{"formula": "Si(100)-(2×1), with one Cl on each dimer atom, then modified (Cl replaced by F: 5.1 per nm²)", "case": "recoil ejection of SiF from the surface, kick along the outward normal to the group SiF as a whole, which has 3 Si-Si bonds to the surface and whose Si lies 1.93 Å below the highest atom, 1.18 nm² cell at 0 K, one trajectory after a recoil of 8.482 eV", "xc": "r2SCAN molecular dynamics", "restoring force on SiF at 9 fs [eV/Å]": 3.50, "restoring force on SiF at 18.85 fs [eV/Å]": 4.64, "restoring force on SiF at 30.7 fs [eV/Å]": 2.30, "restoring force on SiF at 45.44 fs [eV/Å]": 1.09, "restoring force on SiF at 61.2 fs [eV/Å]": 1.11, "restoring force on SiF at 80.99 fs [eV/Å]": 0.93}